According to r²SCAN+U, orthorhombic Co2Mn3O8 in Pmn2_1 has a number of electrons in occupied 3d states per Co atom of 7.1, a cobalt 3d band centre (filled states only, valence band top at zero) of -2.65 eV, a number of electrons in occupied 3d states per Mn atom of 4.8, a manganese 3d band centre (filled states only, valence band top at zero) of -4.36 eV, a number of electrons in occupied 2p states per O atom of 5.0 and an oxygen 2p band centre (filled states only, valence band top at zero) of -3.64 eV. According to r2SCAN meta-GGA, tetragonal ScNi5P in P4/mmm has an imaginary part of the dielectric constant due to interband transitions at 0.5 eV of 18, an imaginary part of the dielectric constant due to interband transitions at 0.75 eV of 23, an imaginary part of the dielectric constant due to interband transitions at 1 eV of 36, an imaginary part of the dielectric constant due to interband transitions at 1.25 eV of 43, an imaginary part of the dielectric constant due to interband transitions at 1.5 eV of 42 and an imaginary part of the dielectric constant due to interband transitions at 2 eV of 30.